cubic scandia, B_O; HSE06 hybrid DFT; zero-phonon transition energy for hole capture by the q = +2 defect 3.90 eV; relaxation energy for hole capture in charge state +2 1.03 eV; ⟨ħω⟩ (h⁺ capture, initial q = +2) 63 meV; Huang–Rhys factor (lower bound) for hole capture in the +2 charge state 16.3; classical NMP hole-capture barrier (initial charge state +2) 1.99 eV; PL peak position for radiative hole capture by the +2 charge state 2.87 eV
K2NiF4-type dicalcium silicate, Al_Si; r²SCAN with HSE06 band edges (remark: further charges may be stable); E_ZPL (electron capture, initial charge 0) 5.32 eV; lattice relaxation energy for electron capture by the 0 charge state 0.99 eV; average phonon energy for electron capture in charge state 0 72 meV; lower bound on the Huang–Rhys factor S for electron capture in charge state 0 13.8; classical barrier for nonradiative electron capture in the 0 charge state 4.75 eV; luminescence band maximum for radiative capture of an electron by the defect with charge 0 4.33 eV
double perovskite barium magnesium tungstate, N_O; r²SCAN with HSE06 band edges; E_ZPL (electron capture, initial charge 0) 2.64 eV; lattice relaxation energy for electron capture by the 0 charge state 1.37 eV; average phonon energy for electron capture in charge state 0 56 meV; lower bound on the Huang–Rhys factor S for electron capture in charge state 0 24.6; classical barrier for nonradiative electron capture in the 0 charge state 0.29 eV; luminescence band maximum for radiative capture of an electron by the defect with charge 0 1.27 eV
melilite-type Ba2ZnGe2O7, Ni_Zn; r²SCAN with HSE06 band edges; E_ZPL (electron capture, initial charge +1) 3.01 eV; lattice relaxation energy for electron capture by the +1 charge state 1.04 eV; average phonon energy for electron capture in charge state +1 75 meV; lower bound on the Huang–Rhys factor S for electron capture in charge state +1 13.8; classical barrier for nonradiative electron capture in the +1 charge state 0.93 eV; luminescence band maximum for radiative capture of an electron by the defect with charge +1 1.97 eV
Ag2CdSiSe2S2 (C2, monoclinic), V_S; r²SCAN with HSE06 band edges; zero-phonon transition energy for hole capture by the q = -1 defect 1.51 eV; relaxation energy for hole capture in charge state -1 0.36 eV; ⟨ħω⟩ (h⁺ capture, initial q = -1) 20 meV; classical NMP hole-capture barrier (initial charge state -1) 0.91 eV; PL peak position for radiative hole capture by the -1 charge state 1.15 eV; PL band width W(300 K) for hole capture by the -1 state 0.33 eV
AcSF (P4/nmm, tetragonal), Ac_i; r²SCAN with HSE06 band edges (remark: further charges may be stable); zero-phonon transition energy for hole capture by the q = +2 defect 2.59 eV; relaxation energy for hole capture in charge state +2 0.67 eV; ⟨ħω⟩ (h⁺ capture, initial q = +2) 30 meV; classical NMP hole-capture barrier (initial charge state +2) 1.38 eV; PL peak position for radiative hole capture by the +2 charge state 1.92 eV; PL band width W(300 K) for hole capture by the +2 state 0.46 eV
rhombohedral aluminium fluoride, O_F; HSE06 hybrid DFT; E_ZPL (electron capture, initial charge 0) 5.33 eV; lattice relaxation energy for electron capture by the 0 charge state 2.07 eV; average phonon energy for electron capture in charge state 0 71 meV; lower bound on the Huang–Rhys factor S for electron capture in charge state 0 29.0; classical barrier for nonradiative electron capture in the 0 charge state 1.28 eV; luminescence band maximum for radiative capture of an electron by the defect with charge 0 3.26 eV
ordered Hf0.75Zr0.25O2 (I-42m, tetragonal), Al_Zr; r²SCAN with HSE06 band edges; E_ZPL (electron capture, initial charge 0) 5.18 eV; lattice relaxation energy for electron capture by the 0 charge state 1.89 eV; average phonon energy for electron capture in charge state 0 49 meV; lower bound on the Huang–Rhys factor S for electron capture in charge state 0 38.4; classical barrier for nonradiative electron capture in the 0 charge state 1.43 eV; luminescence band maximum for radiative capture of an electron by the defect with charge 0 3.29 eV